DFT (r2SCAN) run on EuTl3 (Pm-3m) finished: magnetic moment = 0.00 μB per atom
DFT (r2SCAN) run on CsGdH8N4 (#9) finished: magnetic moment = 0.00 μB per atom
DFT (r2SCAN) run on CuLaZn2 (#63) finished: interband ε2 at 0.5 eV = 69, interband ε2 at 0.75 eV = 54, interband ε2 at 1 eV = 41, interband ε2 at 1.25 eV = 28, interband ε2 at 1.5 eV = 28, interband ε2 at 2 eV = 30
r2SCAN+rVV10 run on AgAu2GaTe4 (#121) finished: mean Bader charge on silver atoms = 0.11 e, mean Bader charge on gold atoms = -0.25 e, mean Bader charge on gallium atoms = 0.64 e, mean Bader charge on tellurium atoms = -0.06 e